First-principles data

ωB97M-V//ωB97X-D3(BJ) run on reaction FeCl(CO)(g) + e⁻ → Fe(CO)(g) + Cl⁻(g) (remark: not checked against measurements; a ground state's spin is unsure) finished: thermochemical threshold energy at 0 K = 1.40 eV
DFT (r2SCAN) run on doubly H-occupied O vacancy in amorphous indium gallium zinc oxide (In:Ga:Zn = 3:1:2), 7 sampled electron trap sites, E_F at the CBM (remark: a learned potential made the glass; not checked against measurements) finished: share of sites whose stable charge is +2 = 100 %
DFT (r2SCAN) run on F-43m 3C-SiC with Ga impurities filling 3.7% of the C sites (N_Ga = 1.8×10²¹ cm⁻³), periodic dopants in charge state q = 0, undoped lattice parameters from r2SCAN, w/o SOC (remark: not checked against measurements) finished: shift of the conduction band edge on doping (aligned at the host's cores) = 0.047 eV, spectral weight kept by the conduction band edge = 95 %, share of the conduction band edge on Ga = 4.2 %, spin splitting of the conduction band edge (minority minus majority) = 0.015 eV
r²SCAN+rVV10//rev-vdW-DF2 run on SiHF* → SiF* + H* on Ni/Si-terminated NiSi(111) (remark: not checked against measurements) finished: reaction energy (each species adsorbed separately) = -0.99 eV
PBE0-D3(BJ) run on gas-phase reaction PdMe2(PMe3)2 → PdMe2(PMe3) + PMe3 (remark: not checked against measurements) finished: bond dissociation enthalpy at 298 K = 146.2 kJ/mol, reaction entropy at 298 K and 1 bar = 201 J/(mol K)
DFT (r2SCAN) run on Cd in hcp Ti at the symmetric tilt grain boundary with boundary plane (10-12) and rotation axis [1-210], Γ = 1/0.81 atoms/nm² (remark: not checked against measurements; the host has moments that may be an artifact) finished: free-surface segregation energy from a substitutional site in bulk Ti (negative if bound) (solute at its most stable site on either fracture surface) = -0.91 eV
hybrid DFT (HSE06) run on monoclinic hafnium oxide (#14), V_O-Nb_Hf pair, on O bonded to 4 Hf at 2.20 Å on average, magnetization 2 μB per cell at charge -1 and 1 μB per cell at charge -2 (remark: such energies were too low in their lab check) finished: vertical photoionization energy (electron release from charge -2) = 1.17 eV
DFT (LDA) run on wurtzite-structure ZnO with 25% of its cation sites occupied by Cd, (0001) layer biaxially strained by -1%, one Zn36Cd12O48 quasirandom cell, no configurational averaging (remark: not checked against measurements; the gap is narrow, which makes responses unsure) finished: longitudinal sound speed along c at open circuit = 6.10 km/s